First-principles data

HSE06 + SOC gives Li3Zn2Sn4 (P63/mmc, #194) an intrinsic Seebeck coefficient at 300 K with DOS scattering of -9 μV K⁻¹.